1. Mg2WFe in P4/nmm, tetragonal: DFT (r2SCAN) crystallographic density D_x 6.70 g cm⁻³, formation energy with respect to competing phases 116 meV per atom, atomization energy per atom 3.90 eV/atom, electronic density of states at the Fermi level N(E_F) 0.73 per eV per atom
2. CaSc2Si2 in Cmce, orthorhombic: DFT (PBEsol) crystallographic density D_x 2.95 g cm⁻³, electronic density of states at the Fermi level N(E_F) 0.72 per eV per atom